{"formula": "monoclinic HfO2", "sg": "#14", "case": "S_O-C_O pair, most stable geometry for each charge state", "xc": "HSE06", "remark": "not checked against measurements", "lowest principal value of the force dipole tensor at defect charge q = -2, Fermi level at the top of the valence band (positive when it dilates the crystal) [eV]": 5.6, "intermediate principal value of the force dipole tensor (elastic dipole, positive for dilation of the crystal) in the -2 charge state, EF at the valence band top [eV]": 19.2, "elastic dipole tensor, max. principal value (q = -2, EF at VBM, > 0 for expansion) [eV]": 30.3}